## SrMg2N2 (P-3m1, no. 164), NSP calculation
DFT (r2SCAN) results
ρ: 3.80 g cm⁻³
atomisation energy per atom: 3.83 eV atom⁻¹

## Ag2CuSbO4 (P2/c)
r2SCAN+rVV10 results
ρ: 6.60 g cm⁻³
atomisation energy per atom: 3.90 eV atom⁻¹
density of states at the Fermi level: 0.051 per eV per atom

## Ag4CoS3 (I4/mmm)
r2SCAN+rVV10 results
ρ: 7.34 g cm⁻³
E_hull (compound itself excluded from the hull): 250 meV per atom
atomisation energy per atom: 3.36 eV atom⁻¹
density of states at the Fermi level: 0.45 per eV per atom

## Sr2MnO3 (Immm, no. 71)
DFT (r2SCAN) results
ρ: 5.23 g cm⁻³
E_hull (compound itself excluded from the hull): -4 meV per atom
atomisation energy per atom: 5.22 eV atom⁻¹
density of states at the Fermi level: 0.10 per eV per atom

## MgHfFe2Si2H2 (P4mm, no. 99)
DFT-PBEsol results
ρ: 6.84 g cm⁻³
E_hull (compound itself excluded from the hull): 172 meV per atom
density of states at the Fermi level: 0.54 per eV per atom

## Ag2Al (Immm, no. 71), NSP calculation
DFT (r2SCAN) results
ρ: 8.21 g cm⁻³
atomisation energy per atom: 3.15 eV atom⁻¹
density of states at the Fermi level: 0.211 per eV per atom
measured: Ag2Al (Mg type (hP2), P63/mmc): density 8.12 g/cm³

## Ga5Ge3 (Cmcm)
DFT (r2SCAN) results
ρ: 5.85 g cm⁻³
E_hull (compound itself excluded from the hull): 150 meV per atom
atomisation energy per atom: 3.08 eV atom⁻¹
density of states at the Fermi level: 0.29 per eV per atom

## Mn3CTe (P-4m2, no. 115)
DFT (r2SCAN) results
ρ: 6.51 g cm⁻³
E_hull (compound itself excluded from the hull): 219 meV per atom
atomisation energy per atom: 3.98 eV atom⁻¹
density of states at the Fermi level: 0.24 per eV per atom

## HoCCl6 (P-1, no. 2)
r2SCAN+rVV10 results
ρ: 3.39 g cm⁻³
E_hull (compound itself excluded from the hull): 17 meV per atom

## Tm2S3 (P63/mcm)
DFT (r2SCAN) results
ρ: 5.20 g cm⁻³
E_hull (compound itself excluded from the hull): 147 meV per atom
measured: Tm2S3 (phase not stated): density 6.27 g/cm³ (pycnometry)

## HfNb2O5 (P-1)
DFT (r2SCAN) results
ρ: 6.76 g cm⁻³
E_hull (compound itself excluded from the hull): 68 meV per atom
atomisation energy per atom: 7.16 eV atom⁻¹

## sillimanite (Al2SiO5)
DFT (r2SCAN) results
ρ: 3.24 g cm⁻³
E_hull (compound itself excluded from the hull): -1 meV per atom
atomisation energy per atom: 6.46 eV atom⁻¹
measured: density 3.24 g/cm³ (sillimanite, calculated from unit cell)

## MnZrGeN3 (P1, no. 1)
DFT (r2SCAN) results
ρ: 6.06 g cm⁻³
E_hull (compound itself excluded from the hull): 85 meV per atom
atomisation energy per atom: 5.39 eV atom⁻¹
density of states at the Fermi level: 0.13 per eV per atom

## IrOF4 (P-3c1, no. 165)
DFT (r2SCAN) results
ρ: 5.79 g cm⁻³
atomisation energy per atom: 3.65 eV atom⁻¹

## HfWRu (Cmmm, no. 65)
DFT (r2SCAN) results
ρ: 15.53 g cm⁻³
E_hull (compound itself excluded from the hull): 21 meV per atom
atomisation energy per atom: 7.43 eV atom⁻¹
density of states at the Fermi level: 0.26 per eV per atom

## GdIrO3 (I4/mmm, no. 139)
DFT (r2SCAN) results
ρ: 9.89 g cm⁻³
E_hull (compound itself excluded from the hull): 225 meV per atom
atomisation energy per atom: 6.02 eV atom⁻¹
density of states at the Fermi level: 0.31 per eV per atom